Computed values

r2SCAN+U gives Cu2CoO4 (Fd-3m) a mean Bader charge (Cu) of 1.41 e, a mean Bader charge (Co) of 1.42 e and a mean Bader charge (O) of -1.06 e.

r2SCAN+rVV10 gives Br5InRb2 (I4mm, no. 107) a mean Bader charge (Rb) of 0.88 e, a mean Bader charge (In) of 1.46 e and a mean Bader charge (Br) of -0.64 e.

r2SCAN meta-GGA predicts that BaGaNi (P2_1/c, no. 14) has a mean Bader charge (Ba) of 1.17 e, a mean Bader charge (Ni) of -0.72 e and a mean Bader charge (Ga) of -0.45 e.

r2SCAN+rVV10 predicts that TaTe8Ti3 (R-3m, no. 166) has a mean Bader charge (Ti) of 1.47 e, a mean Bader charge (Ta) of 1.39 e and a mean Bader charge (Te) of -0.72 e.

r2SCAN meta-GGA predicts that Ba6La2Al4O15 (P2/c) has a mean Bader charge (Ba) of 1.57 e, a mean Bader charge (La) of 2.10 e, a mean Bader charge (Al) of 2.54 e and a mean Bader charge (O) of -1.58 e.

r2SCAN meta-GGA gives Ce9Ni26P12 (P-6m2) a mean Bader charge (Ce) of 1.51 e, a mean Bader charge (Ni) of -0.16 e and a mean Bader charge (P) of -0.79 e.

r2SCAN meta-GGA gives Au6InSc (C2/m, no. 12) a mean Bader charge (Sc) of 1.72 e, a mean Bader charge (Au) of -0.44 e and a mean Bader charge (In) of 0.89 e.

r2SCAN+rVV10 gives Ba3InCmS6 (R-3c) a mean Bader charge (Ba) of 1.49 e, a mean Bader charge (In) of 1.39 e, a mean Bader charge (Cm) of 1.82 e and a mean Bader charge (S) of -1.28 e.

r2SCAN meta-GGA gives InSc7 (Fm-3m, no. 225) a mean Bader charge (In) of -2.45 e.

r2SCAN meta-GGA gives C3In3Ta4Zr2 (C2/c, no. 15) a mean Bader charge (Zr) of 1.58 e, a mean Bader charge (Ta) of 1.24 e, a mean Bader charge (In) of -0.64 e and a mean Bader charge (C) of -2.07 e.

r2SCAN meta-GGA gives GeRu2Zr (Fm-3m, no. 225) a mean Bader charge (Ru) of -0.79 e, a mean Bader charge (Zr) of 1.59 e and a mean Bader charge (Ge) of -0.02 e.

r2SCAN meta-GGA predicts that F4NaOV (P2_1/c, no. 14) has a mean Bader charge (Na) of 0.92 e, a mean Bader charge (V) of 2.46 e, a mean Bader charge (O) of -0.70 e and a mean Bader charge (F) of -0.67 e.

r2SCAN meta-GGA predicts that La2P4Rh3Ti (P-4m2, no. 115) has a mean Bader charge (La) of 1.57 e, a mean Bader charge (Ti) of 1.39 e, a mean Bader charge (Rh) of -0.52 e and a mean Bader charge (P) of -0.75 e.

r2SCAN meta-GGA gives ordered Mg0.5Zn0.5S (P3m1, no. 156) a mean Bader charge (Mg) of 1.67 e, a mean Bader charge (Zn) of 0.98 e and a mean Bader charge (S) of -1.33 e.

r2SCAN meta-GGA predicts that Al2HfNi (Cmcm, no. 63) has a mean Bader charge (Hf) of 1.36 e, a mean Bader charge (Ni) of -3.24 e and a mean Bader charge (Al) of 0.94 e.

r2SCAN meta-GGA gives ordered Ti3In0.5Al0.5 (P-6m2, no. 187) a mean Bader charge (Ti) of 0.48 e, a mean Bader charge (In) of -1.63 e and a mean Bader charge (Al) of -1.26 e.